{"compound": "rhombohedral PbIn2Br6", "space_group": "R3, No. 146", "method": "r²SCAN+rVV10", "electrons per atom (filled shells, Br 4p)": 5.3, "band centre from the valence band top (filled shells, Br 4p) [eV]": -2.20}
{"compound": "tetragonal Sc2Ru5B2As", "space_group": "P4/mbm, No. 127", "method": "DFT-r2SCAN", "electrons per atom (filled shells, As 4s)": 1.5, "band centre from the Fermi level (filled shells, As 4s) [eV]": -12.53, "electrons per atom (filled shells, As 4p)": 3.4, "band centre from the Fermi level (filled shells, As 4p) [eV]": -4.93}
{"compound": "brownmillerite Sr2ScGaO5", "method": "DFT-r2SCAN", "electrons per atom (filled shells, O 2p)": 5.1, "band centre from the valence band top (filled shells, O 2p) [eV]": -1.90}
{"compound": "trigonal GdTiSbO6", "space_group": "P312, No. 149", "method": "DFT-r2SCAN", "electrons per atom (filled shells, Sb 5s)": 0.7, "band centre from the valence band top (filled shells, Sb 5s) [eV]": -7.23, "electrons per atom (filled shells, Sb 5p)": 1.0, "band centre from the valence band top (filled shells, Sb 5p) [eV]": -4.22, "electrons per atom (filled shells, O 2p)": 5.0, "band centre from the valence band top (filled shells, O 2p) [eV]": -1.91}
{"compound": "CsPbPSe4", "space_group": "P21/m", "method": "r²SCAN+rVV10", "electrons per atom (filled shells, Se 4p)": 4.6, "band centre from the valence band top (filled shells, Se 4p) [eV]": -1.91}
{"compound": "tetragonal HfZrFe2Ir2Al2", "space_group": "P-4m2, No. 115", "method": "DFT-r2SCAN", "electrons per atom (filled shells, Hf 5d)": 3.1, "band centre from the valence band top (filled shells, Hf 5d) [eV]": -3.14, "electrons per atom (filled shells, Zr 4d)": 3.1, "band centre from the valence band top (filled shells, Zr 4d) [eV]": -3.06, "electrons per atom (filled shells, Fe 3d)": 7.0, "band centre from the valence band top (filled shells, Fe 3d) [eV]": -1.32}
{"compound": "La2Zn4Ga3Si", "space_group": "P-4m2", "method": "DFT-r2SCAN", "electrons per atom (filled shells, Ga 4s)": 1.4, "band centre from the Fermi level (filled shells, Ga 4s) [eV]": -6.54, "electrons per atom (filled shells, Ga 4p)": 2.8, "band centre from the Fermi level (filled shells, Ga 4p) [eV]": -2.69, "electrons per atom (filled shells, Si 3p)": 3.1, "band centre from the Fermi level (filled shells, Si 3p) [eV]": -3.34}
{"compound": "tetragonal Ba2MgCu3As4", "space_group": "P-4m2, No. 115", "method": "DFT-r2SCAN", "electrons per atom (filled shells, As 4p)": 4.4, "band centre from the Fermi level (filled shells, As 4p) [eV]": -2.90}